First-principles data

* In3Au5Ba2 [No. 115]: r2SCAN meta-GGA per-atom electron population of the occupied In(5p) states 2.4, In 5p-band center vs. E_F (occupied states) -2.78 eV
* Ga2Ca5As [No. 140]: r2SCAN meta-GGA per-atom electron population of the occupied Ga(4s) states 1.5, Ga 4s-band center vs. E_F (occupied states) -5.92 eV, per-atom electron population of the occupied Ga(4p) states 3.3, Ga 4p-band center vs. E_F (occupied states) -1.31 eV, per-atom electron population of the occupied As(4s) states 1.8, As 4s-band center vs. E_F (occupied states) -10.51 eV
* SbO2(OH) [Fdd2]: r2SCAN meta-GGA per-atom electron population of the occupied Sb(5s) states 0.7, occupied Sb 5s band centre relative to the VBM -8.56 eV, per-atom electron population of the occupied Sb(5p) states 1.1, occupied Sb 5p band centre relative to the VBM -5.04 eV, per-atom electron population of the occupied O(2p) states 5.1, occupied O 2p band centre relative to the VBM -2.65 eV
* Al2BaP2 [No. 11]: r2SCAN meta-GGA per-atom electron population of the occupied Ba(5p) states 6.0, occupied Ba 5p band centre relative to the VBM -13.88 eV, per-atom electron population of the occupied Al(3p) states 1.9, per-atom electron population of the occupied P(3p) states 4.3, occupied P 3p band centre relative to the VBM -2.99 eV
* C26H26N2S4 [No. 1]: r2SCAN+rVV10 per-atom electron population of the occupied C(2p) states 2.8, occupied C 2p band centre relative to the VBM -6.25 eV, per-atom electron population of the occupied H(1s) states 0.7, occupied H 1s band centre relative to the VBM -6.73 eV, per-atom electron population of the occupied N(2p) states 3.4, occupied N 2p band centre relative to the VBM -4.95 eV
* ZrCrCuS4 [No. 10]: r2SCAN meta-GGA per-atom electron population of the occupied Cu(3d) states 9.7, occupied Cu 3d band centre relative to the VBM -2.07 eV, per-atom electron population of the occupied Cr(3d) states 4.7, occupied Cr 3d band centre relative to the VBM -2.74 eV, per-atom electron population of the occupied Zr(4d) states 2.7, per-atom electron population of the occupied S(3p) states 4.7
* SnAs2O7 [No. 14]: r2SCAN meta-GGA per-atom electron population of the occupied As(4p) states 1.2, occupied As 4p band centre relative to the VBM -4.50 eV, per-atom electron population of the occupied O(2p) states 5.0, occupied O 2p band centre relative to the VBM -2.05 eV
* MoLaSr2O6 [No. 12]: r2SCAN+U per-atom electron population of the occupied O(2p) states 5.0, occupied O 2p band centre relative to the VBM -3.17 eV